Computed values

HSE06 on r2SCAN+rVV10 geometries run on polar o-ZrO2 with 6.25% of the cations replaced by La and 1.56% of the O sites left vacant as compensation, uniform cation-plane-crossing switching path through Pbcm (oxygen crosses), (001) film, ε_biax = -3%, one quasirandom Zr30La2O63 cell (remark: not checked against measurements) finished: switching barrier = 118.3 meV per formula unit
DFT-PBEsol run on Ca,W-codoped polar orthorhombic HfO2 (Pca2₁) with 6.25% Ca and 6.25% W on the cation sites, stress-free, single Hf28Ca2W2O64 special quasirandom structure, collective polarization reversal through the Pbcm intermediate with oxygen crossing the cation planes (remark: not checked against measurements) finished: switching barrier = 152.5 meV per formula unit, energy of the reversed state relative to the start, with the dopants left in place = 0.6 meV per formula unit, spontaneous polarization (half the charge switched along c) = 68.1 μC/cm²
r2SCAN+rVV10 run on polar orthorhombic (Pca21) Hf0.5Zr0.5O2 with Sr on 6.25% of the cation sites and compensating vacancies on 3.12% of the O sites, (001) film at 0% biaxial strain, one quasi-random Hf15Zr15Sr2O62 cell, uniform polarization reversal with oxygen crossing the cation planes, through Pbcm (remark: not checked against measurements) finished: switching barrier = 133.1 meV per formula unit, energy of the reversed state relative to the start, with the dopants left in place = 0.7 meV per formula unit, spontaneous polarization (half the charge switched along c) = 62.3 μC/cm²
DFT-r2SCAN run on polar o-Hf0.5Zr0.5O2 with 3.12% of the cations replaced by Sr and 1.56% of the O sites left vacant as compensation, (111) thin film, +2% epitaxial strain, one Zr16Hf15SrO63 SQS supercell, lowest unconstrained path found for ferroelectric switching of 32 f.u. (remark: not checked against measurements) finished: switching barrier = 23.0 meV per formula unit
DFT-r2SCAN run on magnesium- and tin-codoped wurtzite AlN, with 25% and 25% of cation sites occupied, respectively, zero stress, single Al24Mg12Sn12N48 SQS, homogeneous polarization switching via the nonpolar h-BN-like phase (remark: not checked against measurements) finished: switching barrier = 213.2 meV per formula unit, energy of the reversed state relative to the start, with the dopants left in place = 1.2 meV per formula unit, spontaneous polarization (half the charge switched along c) = 121.1 μC/cm²
r2SCAN+rVV10 run on polar orthorhombic (Pca21) HfO2 with Lu on 6.25% of the cation sites and compensating vacancies on 1.56% of the O sites, (111) film at 0% biaxial strain, one quasi-random Hf30Lu2O63 cell, uniform polarization reversal with the polar and spacer layers swapping roles (remark: not checked against measurements) finished: switching barrier = 67.2 meV per formula unit, energy of the reversed state relative to the start, with the dopants left in place = 13.2 meV per formula unit, spontaneous polarization (half the charge switched along c) = 50.2 μC/cm², spontaneous polarization (normal to the film) = 29.2 μC/cm²
DFT (LDA) run on wurtzite GaN with Gd on 33.3% of the cation sites, (0001) film at -1% biaxial strain, one quasi-random Ga32Gd16N48 cell, uniform polarization reversal through the layered hexagonal structure (remark: not checked against measurements) finished: switching barrier = 387.6 meV per formula unit, energy of the reversed state relative to the start, with the dopants left in place = 1.7 meV per formula unit
DFT-PBEsol run on polar o-ZrO2 with 6.25% of the cations replaced by Mg and 3.12% of the O sites left vacant as compensation, Zr30Mg2O62 SQS (one configuration), (111) film strained biaxially by 0%, collective polarization reversal, o-t-o path (remark: not checked against measurements; the tetragonal structure is distorted) finished: switching barrier = 14.2 meV per formula unit, energy of the reversed state relative to the start, with the dopants left in place = 0.8 meV per formula unit, spontaneous polarization (half the charge switched along c) = 45.1 μC/cm²
r2SCAN+rVV10 run on Ca,W-codoped polar orthorhombic HfO2 (Pca2₁) with 3.12% Ca and 3.12% W on the cation sites, stress-free, single Hf30CaWO64 special quasirandom structure, collective polarization reversal through the Pbcm intermediate with oxygen crossing the cation planes (remark: not checked against measurements) finished: switching barrier = 162.6 meV per formula unit, energy of the reversed state relative to the start, with the dopants left in place = 0.5 meV per formula unit, spontaneous polarization (half the charge switched along c) = 68.4 μC/cm²
DFT (LDA) run on wurtzite AlN with Ti on 2.08% of the cation sites and C on 2.08% of the anion sites, zero stress, single Al47TiCN47 SQS, homogeneous polarization switching via the nonpolar h-BN-like phase (remark: not checked against measurements) finished: switching barrier = 182.0 meV per formula unit, energy of the reversed state relative to the start, with the dopants left in place = 7.6 meV per formula unit, spontaneous polarization (half the charge switched along c) = 135.0 μC/cm²
r2SCAN+rVV10 run on calcium- and hafnium-codoped wurtzite AlN, with 16.7% and 16.7% of cation sites occupied, respectively, biaxially strained (-3%) (0001) film, single Al32Ca8Hf8N48 SQS, coherent polarization reversal through the layered hexagonal phase (remark: not checked against measurements; the saddle didn't fully converge) finished: switching barrier = 469.5 meV per formula unit
DFT-r2SCAN run on magnesium- and tin-codoped wurtzite AlN, with 16.7% and 16.7% of cation sites occupied, respectively, zero stress, single Al32Mg8Sn8N48 SQS, homogeneous polarization switching via the nonpolar h-BN-like phase (remark: not checked against measurements) finished: switching barrier = 231.2 meV per formula unit, energy of the reversed state relative to the start, with the dopants left in place = -6.3 meV per formula unit, spontaneous polarization (half the charge switched along c) = 126.3 μC/cm²
DFT-r2SCAN run on polar o-Hf0.5Zr0.5O2 with 6.25% of the cations replaced by Mg and 3.12% of the O sites left vacant as compensation, (001) film, 0% biaxial strain, Hf15Zr15Mg2O62 SQS cell, homogeneous polarization switching with polar and spacer layers interchanged (remark: not checked against measurements) finished: switching barrier = 51.2 meV per formula unit, energy of the reversed state relative to the start, with the dopants left in place = 38.4 meV per formula unit, spontaneous polarization (half the charge switched along c) = 43.6 μC/cm²
DFT (LDA) run on polar orthorhombic (Pca21) HfO2 with In on 6.25% of the cation sites and compensating vacancies on 1.56% of the O sites, (001) film at 0% biaxial strain, one quasi-random Hf30In2O63 cell, uniform polarization reversal through the tetragonal structure (remark: not checked against measurements) finished: switching barrier = 63.3 meV per formula unit, energy of the reversed state relative to the start, with the dopants left in place = -0.8 meV per formula unit, spontaneous polarization (half the charge switched along c) = 52.7 μC/cm²
DFT-PBEsol run on polar o-Hf0.5Zr0.5O2 with 3.12% of the cations replaced by Be and 1.56% of the O sites left vacant as compensation, Zr16Hf15BeO63 SQS (one configuration), (001) film strained biaxially by 0%, collective polarization reversal, o-t-o path (remark: not checked against measurements; the tetragonal structure is distorted) finished: switching barrier = 38.9 meV per formula unit, energy of the reversed state relative to the start, with the dopants left in place = 16.0 meV per formula unit, spontaneous polarization (half the charge switched along c) = 46.2 μC/cm²
DFT (LDA) run on Pca2₁ Hf0.5Zr0.5O2 with 12.5% Ce on the cation sites, uniform cation-plane-crossing switching path through Pbcm (oxygen crosses), (001) film, ε_biax = 0%, one quasirandom Hf14Zr14Ce4O64 cell (remark: not checked against measurements) finished: switching barrier = 149.2 meV per formula unit, energy of the reversed state relative to the start, with the dopants left in place = 0.1 meV per formula unit, spontaneous polarization (half the charge switched along c) = 71.8 μC/cm²
HSE06 on r2SCAN+rVV10 geometries run on polar o-HfO2 with 6.25% of the cations replaced by La and 1.56% of the O sites left vacant as compensation, uniform cation-plane-crossing switching path through Pbcm (oxygen crosses), (111) film, ε_biax = -1%, one quasirandom Hf30La2O63 cell (remark: not checked against measurements) finished: switching barrier = 173.0 meV per formula unit
DFT-PBEsol run on polar o-Hf0.5Zr0.5O2 with 6.25% of the cations replaced by Ag and 4.69% of the O sites left vacant as compensation, fully relaxed, one Hf15Zr15Ag2O61 SQS, uniform switching through the tetragonal P4_2/nmc structure (remark: not checked against measurements; the tetragonal structure is distorted) finished: switching barrier = 18.3 meV per formula unit, energy of the reversed state relative to the start, with the dopants left in place = 13.3 meV per formula unit, spontaneous polarization (half the charge switched along c) = 37.9 μC/cm²
DFT-PBEsol run on polar o-Hf0.5Zr0.5O2 with 6.25% of the cations replaced by Eu and 1.56% of the O sites left vacant as compensation, fully relaxed, one Hf15Zr15Eu2O63 SQS, lowest unconstrained polarization switching pathway found for 32 f.u. (remark: not checked against measurements) finished: switching barrier = 39.2 meV per formula unit
DFT (LDA) run on polar o-HfO2 with 12.5% of the cations replaced by Sc and 3.12% of the O sites left vacant as compensation, uniform cation-plane-crossing switching path through Pbcm (oxygen crosses), (111) film, ε_biax = 0%, one quasirandom Hf28Sc4O62 cell (remark: not checked against measurements) finished: switching barrier = 158.5 meV per formula unit, energy of the reversed state relative to the start, with the dopants left in place = 6.6 meV per formula unit, spontaneous polarization (half the charge switched along c) = 70.0 μC/cm²
DFT (LDA) run on Y,Mo-codoped polar orthorhombic HfO2 (Pca2₁) with 6.25% Y and 3.12% Mo on the cation sites, fully relaxed, one Hf29Y2MoO64 SQS, lowest unconstrained polarization switching pathway found for 32 f.u. (remark: not checked against measurements) finished: switching barrier = 48.8 meV per formula unit
r2SCAN+rVV10 run on polar o-HfO2 with 6.25% of the cations replaced by Sr and 3.12% of the O sites left vacant as compensation, Hf30Sr2O62 SQS (one configuration), (001) film strained biaxially by 0%, collective polarization reversal, o-t-o path (remark: not checked against measurements; the tetragonal structure is distorted) finished: switching barrier = 74.2 meV per formula unit, energy of the reversed state relative to the start, with the dopants left in place = 68.8 meV per formula unit, spontaneous polarization (half the charge switched along c) = 41.0 μC/cm²
r2SCAN+rVV10 run on polar o-HfO2 with 6.25% of the cations replaced by Sc and 1.56% of the O sites left vacant as compensation, (111) thin film, +3% epitaxial strain, one Hf30Sc2O63 SQS supercell, lowest unconstrained path found for ferroelectric switching of 32 f.u. (remark: not checked against measurements; the saddle is unconfirmed) finished: switching barrier = 22.9 meV per formula unit
DFT-PBEsol run on O-deficient orthorhombic Pca2_1 HfO2 with uncompensated vacancies on 3.12% of the O sites, (001) film at +2% biaxial strain, Hf32O62 cell, lowest unconstrained path found for polarization reversal in 32 formula units (remark: not checked against measurements; the path passes a structure below both polar states; the saddle is unconfirmed; its saddle is one of uniform reversal; a path that begins at a vacancy wasn't tried) finished: switching barrier = 30.3 meV per formula unit